Calculated properties

amorphous In-Ga-Zn oxide (In:Ga:Zn = 3:1:1), Zn atom (bonded to 4 O; 2.78 Å from the defect) at interstitial H (charge +1; as a hydroxyl; nearest metals Ga at 2.4 Å, Zn at 2.7 Å, Zn at 2.8 Å, Zn at 2.9 Å and Ga at 3.0 Å)
functional: r2SCAN meta-GGA
remark: not checked against measurements; a learned potential made the glass; without the cell's charged background, about 0.2 eV higher per unit of positive charge; with the core hole its sign may differ
initial-state Zn 1s binding-energy shift (relative to its element's mean in the defect-free film): -0.06 eV
initial-state Zn 1s binding-energy shift (relative to the same atom without the defect): 0.11 eV